InZrSc [I4mm] by PBEsol => density of states within about 0.2 eV of the Fermi energy 0.693 states/eV per atom, average Fermi velocity 3.547 10⁵ m/s, Voigt–Reuss–Hill shear modulus 41.41 GPa, Young's modulus (Voigt–Reuss–Hill average) 107.1 GPa, elastic stiffness constant C11 142.9 GPa, elastic stiffness constant C12 35.96 GPa
PtV3Hf2 [R-3m], -1.5% uniaxial deformation along [0001] by r2SCAN => a-axis length 5.107 Å, unit-cell parameter c 12.90 Å, theoretical density 12.05 g/cc, average nearest-neighbor distance 2.710 Å, min. Hf–1NN distance 2.997 Å, longest Hf bond length in the first coordination shell 3.229 Å
SnInAlSrO6 [R3] by r2SCAN => E_f -2.44 eV/atom
KRbBr2F2 [Cmcm] by HSE06 => V/N 26.2 Å3/atom
YLaO2 [R-3m], external pressure of 1.5 GPa by r2SCAN (remark: without LO-TO splitting) => highest Γ-point phonon frequency 576 cm^-1
BNbO4 [I-4] by AM05 (remark: doubtful) => electron effective mass m* 2.51 m_0
MgHg4STe4 [Imm2] by PBEsol (remark: without LO-TO splitting) => highest Γ-point phonon frequency 313 cm^-1
SnTiScN [P6_3mc] by WC (remark: doubtful: it includes the strain energy of another functional's geometry) => E_f -1.30 eV/atom